Calculated properties

formula & space group & theory & remark & result \\
\hline
NbC & I4/mmm & DFT (PBEsol) & - & ρ0 × λ (∥ c) 7.055 10⁻¹⁶ Ω m² \\
RuSc & R-3m, #166 & DFT (PBE) & - & ρ0 × λ (∥ c) 6.331 10⁻¹⁶ Ω m² \\
L10 CuNi & - & WC & doubtful & ρ0 × λ (∥ c) 9.101 10⁻¹⁶ Ω m² \\
SrHg & R-3m & revPBE & - & ρ0 × λ (∥ c) 15.20 10⁻¹⁶ Ω m² \\
gamma-AlTi & - & DFT (PBE) & - & ρ0 × λ (∥ c) 10.64 10⁻¹⁶ Ω m²; alloy formation energy referenced to the Fm-3m phases of aluminum and titanium -437.0 meV per atom \\
Os & P63/mmc & DFT (PBEsol) & - & ρ0 × λ (∥ c) 4.316 10⁻¹⁶ Ω m² \\
SrCa & P4/mmm & PBEsol+D3(BJ) & - & ρ0 × λ (∥ c) 32.36 10⁻¹⁶ Ω m²; alloy formation energy referenced to the Fm-3m phases of calcium and strontium 15.93 meV per atom \\
LiAg & I41/amd & DFT (PBE) & - & ρ0 × λ (∥ c) 8.560 10⁻¹⁶ Ω m² \\
AlRu & R-3m, #166 & DFT (PBEsol) & - & ρ0 × λ (∥ c) 5.616 10⁻¹⁶ Ω m² \\
BeZn5 & R32, #155 & DFT (PBEsol) & - & ρ0 × λ (∥ c) 6.330 10⁻¹⁶ Ω m²; alloy formation energy referenced to the P63/mmc phases of beryllium and zinc 81.69 meV per atom \\
AuZn & R-3m, #166 & DFT (PBEsol) & - & ρ0 × λ (∥ c) 8.160 10⁻¹⁶ Ω m² \\
AlZr & P4/mmm, #123 & DFT (PBEsol) & - & ρ0 × λ (∥ c) 12.65 10⁻¹⁶ Ω m² \\